transition-state theory on RPBE with PBEsol's prefactor gives one adsorbed Rh atom at a B-type step (triangular microfacet) of Rh(111) with an alternating Rh–Al step edge (remark: the same calculation in r2SCAN+rVV10 missed its lab check on barriers; the adatom is metastable, as it's lower once it enters or rearranges the surface; the added element's arrangement is assumed) a rate per path of descending the step by a hop (25 °C) of 10 s⁻¹, a rate per path of descending the step by a hop (100 °C) of 1900 s⁻¹, a rate per path of descending the step by a hop (250 °C) of 760000 s⁻¹ and a rate per path of descending the step by a hop (400 °C) of 2.1e+07 s⁻¹.

transition-state theory on RPBE with r2SCAN+rVV10's prefactor gives a single Ir adatom at an Zn-substituted A-type step of Ir(111), with every second edge atom replaced by Zn (remark: the same calculation in r2SCAN+rVV10 missed its lab check on barriers; the adatom is metastable, as it's lower once it enters or rearranges the surface; the added element's arrangement is assumed) a rate per path of descending the step by a hop (25 °C) of 0.00026 s⁻¹, a rate per path of descending the step by a hop (100 °C) of 0.44 s⁻¹, a rate per path of descending the step by a hop (250 °C) of 2000 s⁻¹ and a rate per path of descending the step by a hop (400 °C) of 220000 s⁻¹.